First-principles data

When GaZn₂AuSr (I4mm) is calculated with PET-OMat-S (machine-learned potential), the lowest optical phonon frequency at Γ (imaginary shown as negative) is 58.11 cm⁻¹.
We ran SevenNet-0 (machine-learned potential) on AlTlCu₂Se₄ (I4̄2m) and found that its lowest optical phonon frequency at Γ (imaginary shown as negative) is 38.74 cm⁻¹.
When Li7Nb12S24 (P-1) is calculated with MACE-MPA-0 (machine-learned potential), the lowest optical phonon frequency at Γ (imaginary shown as negative) is 32.40 cm⁻¹.
We ran HSE06 hybrid DFT on BaNiCu2 (R-3m) and found that its lowest optical phonon frequency at Γ (imaginary shown as negative) is 47.27 cm⁻¹.
We ran EAM (force field) on Ni₂PdCo₂ (C2/m) and found that its lowest optical phonon frequency at Γ (imaginary shown as negative) is 121.0 cm⁻¹.
We ran MACE-MPA-0 (machine-learned potential) on Ta2Rh2In (I4/mmm) and found that its lowest optical phonon frequency at Γ (imaginary shown as negative) is 69.88 cm⁻¹.
When SnZnAg₂Ba (Imm2) is calculated with PET-MAD-S 1.6 (machine-learned potential), the lowest optical phonon frequency at Γ (imaginary shown as negative) is 51.70 cm⁻¹.
We ran DFT (PBEsol) on GaAg₂PtSc₄ (R3̄m) and found that its lowest optical phonon frequency at Γ (imaginary shown as negative) is 51.84 cm⁻¹.
When ZnMn₂W (P4/mmm) is calculated with HSE06 hybrid DFT (remark: doubtful), the lowest optical phonon frequency at Γ (imaginary shown as negative) is 133.2 cm⁻¹.
When AlGaSe₃ (Cmc2₁) is calculated with PET-OMat-S+D3(BJ) (machine-learned potential), the lowest optical phonon frequency at Γ (imaginary shown as negative) is 48.16 cm⁻¹.
When Hg₂PdK₂Cl₈ (C2/m) is calculated with rVV10, the lowest optical phonon frequency at Γ (imaginary shown as negative) is 25.41 cm⁻¹.
We ran PET-OMAD-S (machine-learned potential) on Pt₃RuZr₂Si₄ (P4̄m2) and found that its lowest optical phonon frequency at Γ (imaginary shown as negative) is 66.29 cm⁻¹.
We ran SevenNet-l3i5 (machine-learned potential) on Ru₂CeKO₆ (P4/mmm) and found that its lowest optical phonon frequency at Γ (imaginary shown as negative) is -38.03 cm⁻¹.
When Y3GeS2 (C2/c) is calculated with MACE-MPA-0 (machine-learned potential), the lowest optical phonon frequency at Γ (imaginary shown as negative) is 100.3 cm⁻¹.
We ran r2SCAN meta-GGA on cubic Cu₅Lu and found that its lowest optical phonon frequency at Γ (imaginary shown as negative) is 103.2 cm⁻¹.
When C₆H₃F₃ (C2/c) (at a pressure of 3 GPa) is calculated with r2SCAN+D3(BJ), the lowest optical phonon frequency at Γ (imaginary shown as negative) is 50.07 cm⁻¹.
When Sn₂Hf₃O₁₀ (R3̄m) is calculated with PET-OMat-S (machine-learned potential), the lowest optical phonon frequency at Γ (imaginary shown as negative) is 65.90 cm⁻¹.
We ran MACE-MPA-0 (machine-learned potential) on YSO (Cm) and found that its lowest optical phonon frequency at Γ (imaginary shown as negative) is 89.35 cm⁻¹.
We ran DFT (PBEsol) on Zr₄O₂SbS (P6̄m2) and found that its lowest optical phonon frequency at Γ (imaginary shown as negative) is 88.39 cm⁻¹.
We ran MACE-MPA-0 (machine-learned potential) on Mn₃Hg₂Se₄Te (Imm2) and found that its lowest optical phonon frequency at Γ (imaginary shown as negative) is 20.08 cm⁻¹.
When Zr4TiRuN6 (Amm2) is calculated with PET-OMat-S (machine-learned potential), the lowest optical phonon frequency at Γ (imaginary shown as negative) is -47.82 cm⁻¹.
When La4AsSe7 (P-4m2) is calculated with SevenNet-0 (machine-learned potential), the lowest optical phonon frequency at Γ (imaginary shown as negative) is -53.13 cm⁻¹.
We ran SevenNet-0+D3(BJ) (machine-learned potential) on CsCdCO₃H (P6̄m2) (remark: doubtful: it relaxed to a cell whose proportions differ from the given one's by over 8%) and found that its lowest optical phonon frequency at Γ (imaginary shown as negative) is -194.4 cm⁻¹.
We ran DFT (PBEsol) on CdTl₂GeO₄ (I4̄) and found that its lowest optical phonon frequency at Γ (imaginary shown as negative) is -89.52 cm⁻¹, its average ε_∞ is 5.920, its mean long-wavelength refractive index is 2.433 and its n_e − n_o is -0.106.
We ran MACE-MPA-0 (machine-learned potential) on Al₄Ni₇Y (Pm) and found that its lowest optical phonon frequency at Γ (imaginary shown as negative) is 72.80 cm⁻¹.
We ran DFT-LDA on NiRhCo₄ (P6̄m2) and found that its lowest optical phonon frequency at Γ (imaginary shown as negative) is 83.68 cm⁻¹.
When Ga₂Cu₂S₃Te (C2) is calculated with DFT (PBEsol), the lowest optical phonon frequency at Γ (imaginary shown as negative) is 68.65 cm⁻¹.
When ZnIrBa₂S₆ (Fm3̄m) is calculated with MACE-MPA-0 (machine-learned potential), the lowest optical phonon frequency at Γ (imaginary shown as negative) is -97.41 cm⁻¹.
We ran HSE06 hybrid DFT on Mo₃NbHf₂ (R3̄m) and found that its lowest optical phonon frequency at Γ (imaginary shown as negative) is 139.9 cm⁻¹.
When Ga₃B₂P₂Sb₃ (I4̄m2) is calculated with SevenNet-l3i5 (machine-learned potential) (remark: doubtful: it relaxed to a cell whose proportions differ from the given one's by over 8%), the lowest optical phonon frequency at Γ (imaginary shown as negative) is 45.64 cm⁻¹.
We ran rVV10 on Pt₃NbS₃Se₅ (P3m1) and found that its lowest optical phonon frequency at Γ (imaginary shown as negative) is 20.25 cm⁻¹.
When YInF6 (R-3) is calculated with DFT-LDA (remark: doubtful: it relaxed to a cell whose proportions differ from the given one's by over 8%), the lowest optical phonon frequency at Γ (imaginary shown as negative) is 54.29 cm⁻¹.